Computed values

Task: estimate the HISS result for the (101) surface of LaRhAsF (P4/nmm) (10.9 Å film) (remark: doubtful: it includes the strain energy of another functional's geometry).
Answer: E$_{surf}$ 0.9 J/m²

Q: What does LDA give for the (101) surface plane of Pd$_5$Ni (No. 123) (10.6 Å film) (remark: doubtful: it includes the strain energy of another functional's geometry)?
A: The E$_{surf}$ is 2.2 J/m².

Q: What does HISS give for the (10$\bar{1}$0) surface plane of La$_6$AlTe$_2$ (No. 189) (7.5 Å film) (remark: doubtful: it includes the strain energy of another functional's geometry)?
A: The E$_{surf}$ is 0.7 J/m².

Task: estimate the GGA-PBEsol result for the (010) surface of Co2Pt2Cu (Imm2) (7.2 Å film).
Answer: E$_{surf}$ 2.2 J/m²

Task: estimate the GGA-PBEsol result for the (100) surface of Ti2In5 (P4/mbm) (9.9 Å film).
Answer: E$_{surf}$ 1.3 J/m²

Task: estimate the GGA-PBEsol result for the (11-20) surface of K5AuP2 (R-3m) (11.1 Å film).
Answer: E$_{surf}$ 0.4 J/m²

Task: estimate the HISS result for the (110) surface plane of La$_5$PSe$_4$ (No. 139) (9.0 Å film) (remark: doubtful: it includes the strain energy of another functional's geometry).
Answer: E$_{surf}$ 0.5 J/m²

Task: estimate the HISS result for the (001) surface plane of RuPS (No. 14) (5.4 Å film) (remark: doubtful: it includes the strain energy of another functional's geometry).
Answer: E$_{surf}$ 1.1 J/m²

Q: What does HSE12s give for the (311) surface plane of BaBi$_3$ (No. 221) (6.1 Å film) (remark: doubtful: it includes the strain energy of another functional's geometry)?
A: The E$_{surf}$ is 0.3 J/m².

Task: estimate the LDA result for the (001) surface plane of YS$_2$ (No. 14) (3.9 Å film) (remark: doubtful: it includes the strain energy of another functional's geometry).
Answer: E$_{surf}$ 0.8 J/m²

Task: estimate the BEEF-vdW result for the (10$\bar{1}$0) surface plane of Ca$_6$PdBi$_2$ (No. 189) (14.5 Å film) (remark: doubtful: it includes the strain energy of another functional's geometry).
Answer: E$_{surf}$ 0.5 J/m²

Task: estimate the r²SCAN+SOC result for the (11$\bar{2}$0) surface plane of BaGeAs (No. 187) (13.7 Å film) (remark: doubtful: it includes the strain energy of another functional's geometry).
Answer: E$_{surf}$ 0.2 J/m²